Calculated properties

Crystal & Symmetry & Case & Functional & Remark & Result \\
\hline
RuIrO4 & Cmmm & -2.25% (100) biaxial strain & vdW-DF2 & - & DOS within ~0.2 eV of EF 0.508 states/eV per atom; total energy per atom referenced to zero strain 21.75 meV/atom; ⟨σ∥⟩ (tension positive) -14.27 GPa \\
Mo4SSe6Te & Pm & - & PBE+D3(BJ) & - & formation energy -0.66 eV atom⁻¹ \\
HfZr2SiO8 & I-4 & under 20 GPa & GGA-PBE & - & length of lattice vector a 4.869 Å; c-axis length 10.17 Å; crystal density 7.123 g/cc; nearest-neighbor distance averaged over all atoms 1.860 Å; minimum distance from Si to its nearest neighbors 1.656 Å; maximum distance from Si to its first-shell neighbors 1.656 Å \\
L12 PdAu3 & Pm-3m & +3% uniaxial strain along [001] & EAM (force field) & - & lowest optical phonon frequency at Γ (imaginary shown as negative) 77.73 1/cm \\
MnFePtNi & Pmmm & +2.4% (010) biaxial strain & SevenNet-l3i5 (machine-learned potential) & - & mean atomic volume 12.8 Å³ per atom \\
Rb2Cu2Ti2PN3 & Fmm2 & - & r2SCAN0 & - & calculated electronic band gap 2.15 eV \\
CoPtPd2Ni4 & P4mm & - & GGA-PBEsol & - & DOS within ~0.2 eV of EF 1.422 states/eV per atom; spin polarisation near the Fermi level -61.65 %; largest on-site spin moment 1.901 μ_B \\
C & - & sheet, -3% uniaxial strain along a shortest lattice vector & DFT-LDA & without LO-TO splitting & highest Γ-point phonon frequency 1683 1/cm \\